PtSn on InGaP$_{2}$ (110) by r2SCAN -> interface energy per unit area 0.45 J m-2
cubic Nb$_{3}$Al$_{2}$C (100) grown on face-centered cubic Al (100) by r2SCAN+rVV10 -> ideal work of separation 3.21 J m-2, minimum atom–atom distance between film and substrate 1.96 Å, contact potential difference (CPD) -0.44 eV
trigonal Ti$_{3}$O (10-10) grown on monoclinic La$_{2}$Si$_{2}$O$_{7}$ (001) by r2SCAN+rVV10 -> minimum atom–atom distance between film and substrate 1.96 Å, interfacial dipole shift -0.36 eV
Ir$_{3}$Si on top of amorphous ZrO$_{2}$ by r2SCAN (remark: a learned potential made the glass) -> electrode work function (WF) after interface cleavage 4.968 eV, work per unit area to separate the interface without relaxation 1.953 J m-2
Ta$_{3}$Al on top of amorphous HfSiO$_{4}$ by r2SCAN (remark: a learned potential made the glass) -> electrode work function (WF) after interface cleavage 4.070 eV, work per unit area to separate the interface without relaxation 1.500 J m-2
orthorhombic Sb$_{2}$S$_{3}$ (100) grown on monoclinic Cu$_{2}$SiSe$_{3}$ (010) by r2SCAN+rVV10 with HSE06 band edges -> valence band offset E$_{v}$(Sb$_{2}$S$_{3}$) − E$_{v}$(Cu$_{2}$SiSe$_{3}$) -1.04 eV, conduction band offset E$_{c}$(Sb$_{2}$S$_{3}$) − E$_{c}$(Cu$_{2}$SiSe$_{3}$) -0.67 eV
cubic SrF$_{2}$ (110) grown on chalcopyrite MgGeP$_{2}$ (100) by r2SCAN+rVV10 with HSE06 band edges -> valence band offset E$_{v}$(SrF$_{2}$) − E$_{v}$(MgGeP$_{2}$) -3.97 eV, conduction band offset E$_{c}$(SrF$_{2}$) − E$_{c}$(MgGeP$_{2}$) 3.02 eV
tetragonal BaSrTi$_{2}$O$_{6}$ (110) [perovskite (100)] grown on t-HfO$_{2}$ (001) by r2SCAN+rVV10 -> ideal work of separation 1.63 J m-2, minimum atom–atom distance between film and substrate 1.92 Å, interfacial dipole shift -0.89 eV
Al0.1875Ga0.8125N/Al0.5625Ga0.4375N on GaN(0001) by HSE06 with spin–orbit coupling -> conduction band offset E$_{c}$(Al$_{0.5625}$Ga$_{0.4375}$N) − E$_{c}$(Al$_{0.1875}$Ga$_{0.8125}$N) 0.448 eV, calculated bandgap of Al$_{0.1875}$Ga$_{0.8125}$N 3.572 eV, calculated bandgap of Al$_{0.5625}$Ga$_{0.4375}$N 4.217 eV
orthorhombic RuP$_{2}$ (010) grown on monoclinic As$_{2}$Te$_{3}$ (001) by r2SCAN+rVV10 with HSE06 band edges -> valence band offset E$_{v}$(RuP$_{2}$) − E$_{v}$(As$_{2}$Te$_{3}$) -0.70 eV, conduction band offset E$_{c}$(RuP$_{2}$) − E$_{c}$(As$_{2}$Te$_{3}$) -0.32 eV
tetragonal TiAlN$_{2}$ (001) [rock salt (100)] grown on D019 Ti$_{3}$Al (0001) by r2SCAN+rVV10 -> ideal work of separation 3.26 J m-2, minimum atom–atom distance between film and substrate 2.17 Å, contact potential difference (CPD) -2.70 eV
Pd(001) on Si-ended La2SiO5(010) (X1 oxyorthosilicate structure) by r2SCAN+rVV10 with HSE06 band edges -> Schottky barrier height for electrons 2.92 eV
Cu (001)/LiGaO$_{2}$ (010) (β-NaFeO2 type) interface by r2SCAN+rVV10 -> metal–substrate distance 1.83 Å
Pnma GaO2H(100) on Immm CsO(010) by r2SCAN+rVV10 -> ideal work of separation 0.36 J m-2, minimum atom–atom distance between film and substrate 2.97 Å, interfacial dipole shift 1.23 eV
Ru (0001)/BeAl$_{2}$O$_{4}$ (100) (olivine type) interface by r2SCAN+rVV10 -> metal–substrate distance 2.06 Å
Ni3Co on amorphous HfSiO4 by r2SCAN with HSE06 band edges (remark: a learned potential made the glass; doubtful) -> Schottky barrier height for holes 4.275 eV
cubic ErSb (100) grown on half-Heusler YPtSb (100) by r2SCAN+rVV10 (remark: this method failed a lab check: work of separation) -> ideal work of separation 1.41 J m-2
largely disordered Pb$_{3}$Cd on top of amorphous Al$_{2}$O$_{3}$, with 2 interfacial O atoms per nm² by r2SCAN with HSE06 band edges (remark: a learned potential made the glass; doubtful) -> Schottky barrier height for holes 3.466 eV
In0.125Al0.625Ga0.25N/GaN on GaN(0001) by HSE06 with spin–orbit coupling -> conduction band offset E$_{c}$(GaN) − E$_{c}$(In$_{0.125}$Al$_{0.625}$Ga$_{0.25}$N) -0.333 eV, calculated bandgap of In$_{0.125}$Al$_{0.625}$Ga$_{0.25}$N 3.817 eV, calculated bandgap of GaN 3.223 eV
Pd/GaN junction, Pd(001) on GaN(0001), with Ge_Ga at the interface, 1.42×10¹⁴/cm² by HSE06 (remark: a coarse k-mesh; a lone dopant may differ; an idealized interface; the same calculation in r2SCAN failed its lab check on Si and Ge) -> electron barrier change due to interface doping, Φ$_{Bn}$(doped) − Φ$_{Bn}$(clean) -0.10 eV
Hf (0001)/CaCO$_{3}$ (10−14) (calcite type) interface by r2SCAN+rVV10 with HSE06 band edges -> Schottky barrier height for electrons 2.69 eV
Imm2 Cu2GeTe3(121) on Pnnm FeP2(001) by r2SCAN+rVV10 (remark: this method failed a lab check: work of separation) -> ideal work of separation 1.57 J m-2
crystalline TiZrC2 on amorphous Al2O3 with 7 O/nm² between them by r2SCAN (remark: a learned potential made the glass) -> electrode work function (WF) after interface cleavage 4.716 eV
F-43m InP(110) on Fd-3m ZnGa2O4(110) by r2SCAN+rVV10 -> ideal work of separation 1.22 J m-2, minimum atom–atom distance between film and substrate 2.20 Å, interfacial dipole shift -0.57 eV